Simulation summary

crystal; space group; case; method; remark; result
cubic yttrium oxide; #206; N_O, net magnetization 1 μB (q = +2), 0 μB (q = +1); HSE; "one charge is never the lowest (negative U); the spin is unsure; such values missed their lab check"; "relaxation energy (charge +2, from the geometry of charge +1) 1.34 eV; Huang Rhys factor (charge +2, from the geometry of charge +1) 27; effective phonon energy (charge +2, along the +2/+1 configuration coordinate) 45 meV; relaxation energy (charge +1, from the geometry of charge +2) 1.29 eV; Huang Rhys factor (charge +1, from the geometry of charge +2) 29; effective phonon energy (charge +1, along the +2/+1 configuration coordinate) 39 meV"
wurtzite aluminum nitride; #186; Ti_Al–Mg_Al pair, charge -1, spin 1/2, about Cs symmetry, nucleus: N with 2 Al at 1.84 Å, 1 Ti at 1.90 Å and 1 Mg at 2.07 Å, 1.9 Å from the atom with the most spin; DD-PBE0 on HSE06 geometries; -; "isotropic ¹⁴N hyperfine coupling a -3.54 MHz; axial ¹⁴N hyperfine coupling b (A∥ = a + 2b) -0.47 MHz; quadrupole coupling eQVzz/h of ¹⁴N -0.80 MHz; net spin on the atom (in its Voronoi cell) -0.008 electrons"